Simulation summary

r²SCAN+rVV10 gives bilayer Cu₂WS₄ (remark: this method failed a lab check: work of separation) a work of separation of 0.286 J/m².

r2SCAN gives an Os contact on ZnTe(110) an interface energy of 1.95 J/m².

r²SCAN with hybrid band edges gives a Si₀.₈Ca₀.₂O₁.₈ gate dielectric on 4H-SiC (remark: a learned potential made the glass; this method failed a lab check: barrier for electrons) an electron barrier of 2.67 eV.

r²SCAN+rVV10 with HSE06 band edges predicts that a Fm-3m Al(100)/Pnna GeAsSe(001) Schottky contact (remark: this method failed a lab check: a barrier's change between two metals on one substrate) has an electron barrier of 1.10 eV and a hole barrier of 1.18 eV.